Simulation summary

bixbyite In₂O₃ (space group Ia3̄), C_O, charge +4, atom: In with 4 O at 2.06 to 2.18 Å and 1 C at 2.28 Å, 2.3 Å from the defect / PBEsol ΔSCF on r²SCAN geometries (remark: such values missed their lab check, which had only other elements; metastable, as the same atoms form a lower defect) / core-level In 3d binding-energy shift (relative to the same site in the perfect crystal) 1.68 eV / core-level In 3d binding-energy shift (relative to the mean over In's sites in the perfect crystal) 1.65 eV
a parallel bilayer of GaS on H-MoTe2 in AbA BccB stacking, sites lettered from the bottom, anions in capitals, strained to a common lattice / r²SCAN+rVV10 (remark: not checked against measurements) / calculated band gap 1.1 eV